Simulation summary

Q: What does HISS give for the (10-10) surface of AgCuNiSn (space group R-3m) (5.0 Å film)?
A: The work function Φ is 4.47 eV.

Q: What does r2SCAN give for monoclinic Ge10SnSi3C2 (space group Cm)?
A: The enthalpy of formation is 0.30 eV atom⁻¹.